Computed values

* 4H-SiC in P63mc, Mg on Si's site next to interstitial C, 4H polytype, charge -1, Cs symmetry: r2SCAN d(C–C) at the defect 1.278 Å, total spin moment m_spin 1 μ_B
* carbon in Fd-3m, C interstitial, charge state -1, D2 point group, close to D2d: PBEsol at r2SCAN's lattice shortest C–C bond length at the defect 1.299 Å